An O atom (in C9H17N2O3Ti; bonded to C and O) of the adsorbed product of the step O-Ti(C5H5)(NMe2)2* + O3 → O-Ti(NMe2)2(C5H5O3)* (earlier: TiCp(NMe2)3 binds at O-H and loses NMe2 as HNMe2) on (101) face of alpha-cristobalite SiO2 carrying 4.9 hydroxyls per square nanometre as single silanols (areal coverage of 0.61 per square nanometer) was studied in r2SCAN ΔSCF on r2SCAN+rVV10 geometries (remark: its lab check passed, but had no case like this; the product may have lower forms), where its O 1s CLS in the initial-state approximation, relative to the substrate peak equals 1.81 eV.
The Si-La pair (SiHf–LaHf) in ferroelectric orthorhombic HfO2 (lowest-energy configuration for each charge state) was studied in DFT (r2SCAN) (remark: not checked against measurements), where its lowest eigenvalue of the elastic dipole tensor in charge state -1, with the Fermi level at the VBM (positive for lattice expansion) equals 17.7 eV, its intermediate principal value of the force dipole tensor (elastic dipole, positive for dilation of the crystal) in the -1 charge state, EF at the valence band top equals 23.2 eV and its largest principal value of the elastic dipole tensor in charge state -1 with the Fermi level at the VBM (positive for lattice expansion) equals 27.6 eV.
Randomly placed Ti atoms on Al sites in IrAl (space group Pm-3m) (6.1 per 100 lattice sites, or 12% of the Al sites, atoms at rest, averaged over directions) was studied in r2SCAN + Kubo-Greenwood on PBEsol geometries (remark: over 15% unsure, as the sampled cells differ; spin-orbit coupling, which is left out, would probably raise it; a cell changed shape, which a film might not allow), where its residual resistivity ρ0 equals 76.4 μΩ·cm and its ratio of residual resistivity ρ0 to defect content equals 12 μΩ cm per % of sites.
a-Ti60Si15C25 (quenched from the melt) was studied in DFT-PBEsol (remark: some light atoms bonded to each other; a learned potential made the glass), where its Fermi-level density of states equals 0.71 states/(eV atom).
The Ca-Al pair (CaGa–AlGa) in GaN (+1 charge state, S = 1, near-C1 symmetry) was studied in hybrid DFT (HSE06), where its total spin-up minus spin-down population of the Al atoms equals 0.00 electrons, its total spin-up minus spin-down population of the Ca atoms equals 0.09 electrons, its total spin-up minus spin-down population of the Ga atoms equals -0.05 electrons and its total spin-up minus spin-down population of the N atoms equals 1.96 electrons.
Within DFT-PBEsol, Sc- and H-doped o-Hf0.5Zr0.5O2 (Pca2₁), Sc on 3.12% of cation sites and H on 1.56% of anion sites (stress-free, single Zr16Hf15ScO63H special quasirandom structure, collective polarization reversal through the Pbcm intermediate with oxygen crossing the cation planes) (remark: not checked against measurements) is found to have a ferroelectric switching energy barrier of 147.4 meV per formula unit, a ΔE(reversed − initial), same dopant site occupancy of 0.5 meV per formula unit and a spontaneous polarisation along c, taken as half the switched charge of 66.4 μC/cm².
Within RPBE//rev-vdW-DF2, the reaction CH3OH* → CH2OH* + H* on Ru(0001) precovered with 9.8 CO per nm² (1.02 nm² cell) is found to have an activation energy (Ea) relative to the adsorbed reactant state of 1.38 eV, a reverse reaction barrier with respect to separately adsorbed products of 0.83 eV and a transition-state energy relative to that on the clean surface, both referenced to the gas phase of 0.71 eV.
Within LC-ωPBE-D3(BJ)/SMD//B3LYP-D4, the aqueous-phase conversion of CH3COOH and Ti(OH)3(OTi(OH)3) to Ti(OH)3(OC(O)(CH3)) and Ti(OH)4 (un-ionized molecules at 1 M in pure water, without explicit solvation) (remark: checked against only a few measurements) is found to have a Gibbs free energy change for the reaction at 25 °C of 21.2 kJ mol⁻¹.
Within r2SCAN on r2SCAN+rVV10 geometries, a surface Mo atom (bonded to H and 10 Mo; level with the adsorbate-free surface's top heavy atom) beside intact adsorbed Hf(NEt2)4 on clean (110) surface of molybdenum (areal coverage of 0.65 per square nanometer) is found to have a ground-state QTAIM charge of Mo of 0.03 e and a Bader atomic charge q(Mo) in the core-hole final state, hole charge counted of -0.41 e.
Within hybrid DFT (HSE06), a regular Si atom (as a self-trapping site) near the interface of SiO2 on the polar faces of 4H-SiC (model 3) (4H-SiC(000-1)/a-SiO2, C face, interface 2, 1.9 Å into a-SiO2, site coordinated by 4 O) (remark: one site in one model; shallow levels aren't counted) is found to have a thermodynamically stable charge state over the entire 4H-SiC band gap of 0.00 e.
An N atom (bonded to 3 Si at 1.66 to 1.85 Å; 1.7 Å from the defect's centre; 3.6 Å into the amorphous Si3N4 from the interface at the N face (000-1) of Al0.25Ga0.75N) at a Si dangling bond (backed by three N) (charge +1; 4.9 Å into the amorphous Si3N4 from the interface at the N face (000-1) of Al0.25Ga0.75N) in a stack of Si3N4 on polar-face Al0.25Ga0.75N was studied in r2SCAN ΔSCF on HSE06 geometries (remark: atoms' shifts narrowly missed their lab check; one small model of the interface), where its N 1s chemical shift relative to the same atom in the absence of the defect equals 1.14 eV.
Within DFT (r2SCAN), an O atom (bonded to 3 In and 1 Ga; 3.14 Å from the defect) at interstitial H (charge +1; as a hydroxyl; nearest metals In at 2.4 Å, In at 2.4 Å, In at 2.7 Å, Ga at 2.7 Å and Ga at 2.9 Å) in amorphous In-Ga mixed oxide with a molar In-to-Ga ratio of 2:1 (remark: not checked against measurements; a learned potential made the glass; without the cell's charged background, about 0.2 eV higher per unit of positive charge; with the core hole its sign may differ) is found to have an initial-state contribution to the O 1s binding energy shift from the average over O atoms in the defect-free film of -0.18 eV and an initial-state O 1s core-level binding energy shift relative to the same atom in the defect-free structure of 0.10 eV.
Within DFT (r2SCAN), an oxygen divacancy (VO–VO) in ordered Hf0.5Zr0.5O2 (space group No. 7) (Hf2Zr1-coordinated O site (⟨d⟩ 2.11 Å) and Hf2Zr2-coordinated O site (⟨d⟩ 2.19 Å), net magnetization 0 μB at charge +2, 1 μB at charge +1) is found to have a ΔQ (+2/+1) of 3.84 amu^½ Å and a largest atomic displacement between the +2 and +1 charge states of 0.40 Å.
Within hybrid DFT (HSE06), a substitutional Ru dopant (RuGe) in Ge (spin-1/2 defect with charge -1, symmetry close to C3v, in the experimental host lattice) (remark: sensitive to the k-mesh) is found to have a total spin-up minus spin-down population of the Ge atoms of 0.57 electrons and a total spin-up minus spin-down population of the Ru atoms of 0.43 electrons.
the fifth transition state in the aqueous cleavage of the Si-P bond of SiF3-PH2 (a cluster model of phosphorus-doped silicon) by water (3 further explicit waters, in pure water, associative path; at this point: Si-P breaks and H transfer) was studied in B3LYP-D4/C-PCM, where its interatomic distance r(Si-P) for the bond to the departing group equals 2.908 Å and its absolute value of the imaginary frequency equals 112 1/cm.
(100) cleavage of VC (space group No. 225) (vanadium and carbon in the top layer of each fracture surface, split between planes spaced 2.07 Å apart) was studied in DFT (r2SCAN), where its unrelaxed separation energy at an opening displacement of 1.05 Å equals 2.510 J m-2, its unrelaxed separation energy at an opening displacement of 1.4 Å equals 2.916 J m-2, its unrelaxed separation energy at an opening displacement of 1.9 Å equals 3.223 J m-2, its unrelaxed separation energy at an opening displacement of 2.6 Å equals 3.418 J m-2, its unrelaxed separation energy at an opening displacement of 3.6 Å equals 3.514 J m-2 and its unrelaxed cleavage energy at full separation equals 3.544 J m-2.
wurtzite GaN with Li on 12.5% of the cation sites and Zr on 25% of the cation sites (stress-free, one quasi-random Ga30Zr12Li6N48 cell, lowest unconstrained path found for polarization reversal in 48 formula units) was studied in r2SCAN+rVV10, where its volume per cation site (TS) equals 24.85 Å³, its c/a ratio in the transition-state geometry equals 1.535 and its theoretical energy gap (at the transition state) equals 2.0 eV.
Within LAK with a full core hole on r2SCAN geometries, an O atom (neighbours Zn at 1.90 Å (which has 4 O), Zn at 1.90 Å (4 O), In at 2.09 Å (6 O)) in amorphous In-Zn mixed oxide with a molar In-to-Zn ratio of 1:5 (defect-free, melt-quenched sample 3, broadened by 1 eV, energy scale aligned to the experimental peak of ZnO) (remark: not checked against measurements; a learned potential made the glass) is found to have an O K-edge absorption cross section at the 1st of 3 peaks of 0.77 Mb, a σ_abs at O K-edge peak 2 of 3 of 0.82 Mb and an O K-edge NEXAFS cross section at the 3rd of 3 maxima of 0.37 Mb.
Within LAK on r2SCAN geometries, an In atom (bonded to 5 O; 3.79 Å from the defect) at interstitial H (charge -1; as a hydroxyl; nearest metals Zn at 2.5 Å, In at 2.5 Å, Zn at 2.5 Å, In at 2.9 Å and Zn at 3.1 Å) in amorphous In-Zn mixed oxide with a molar In-to-Zn ratio of 2:1 (remark: such values missed their lab check, which had only other elements; a learned potential made the glass; it may ionize in a larger cell; metals trap two of the electrons, and in HSE06 such forms are almost never as stable as charge +1) is found to have a ¹¹⁵In quadrupole coupling C_Q (eQV_zz/h) of 294 MHz.
Within hybrid DFT (HSE06), the oxygen vacancy near the interface between Al2O3 and Ga-terminated GaAs(001) (0.1 Å into the amorphous Al2O3 from interface 2, the lower cation-terminated (001) face of GaAs against Al2O3, at a site bonded to 1 Al + 2 Ga) (remark: one site in one model; a lower structure may be missing; this method missed its lab check; includes rebonding) is found to have a ΔQ (+2/0) of 18.9 amu^½ Å.
Within LAK on r2SCAN+rVV10 geometries, HfS2 (P-3m1) with N on 5.56% of the S sites (1.7×10²¹ cm⁻³) (bulk layered crystal, periodic array of neutral dopants, at the undoped r2SCAN+rVV10 lattice, no spin-orbit coupling) (remark: the same calculation in HSE06 missed its lab check) is found to have an optical mass m_opt of the pristine host in the rigid-band approximation (RBA) at equivalent hole doping of 0.929 m₀ and an unscreened plasma frequency ħω_p (rigid-band model of the undoped host, same hole density) of 1.57 eV.
An In atom (bonded to 6 O; to 5 O without the defect; 2.92 Å from the defect) at an O vacancy holding two H (charge +2; as one H on metal and a hydroxyl; the missing O was bonded to 2 In, 1 Ga and 1 Zn; nearest metals Zn at 1.8 Å, Ga at 1.9 Å, In at 2.8 Å, In at 2.8 Å and In at 3.2 Å) in amorphous oxide with a metal composition of In:Ga:Zn = 3:2:1 was studied in DFT (r2SCAN) (remark: not checked against measurements; a learned potential made the glass; without the cell's charged background, about 0.2 eV higher per unit of positive charge; with the core hole its sign may differ), where its initial-state contribution to the In 1s binding energy shift from the average over In atoms in the defect-free film equals 0.32 eV and its initial-state In 1s core-level binding energy shift relative to the same atom in the defect-free structure equals 0.31 eV.
Within PBEsol on r2SCAN geometries, Os diffusing interstitially in ZrSi2 (space group No. 63) (c < a < b setting) (remark: not checked against measurements) is found to have an Em along [100] of 3.61 eV, an upper bound on the migration barrier within the (010) plane of 3.71 eV, an upper limit on the migration energy for diffusion in all three dimensions of 6.33 eV and a dissolution energy of Os at the rate-limiting saddle point (reference: bulk osmium) of 3.59 eV.
the gas-phase protolysis GeH3F + HF → GeH2F2 + H2 was studied in CCSD(T)//ωB97X-D3(BJ), where its 298 K reaction enthalpy equals -57.8 kJ mol⁻¹.